Calculated properties

NaTe3 (space group P-3c1) by DFT-r2SCAN → density 5.09 g/cm³, energy above competing phases -42 meV/atom, cohesive energy 2.45 eV/atom
Rh2Ga (space group Pnma) by DFT-PBE → density 10.79 g/cm³, energy above competing phases -1 meV/atom, cohesive energy 5.14 eV/atom, states at Fermi level 0.66 per eV per atom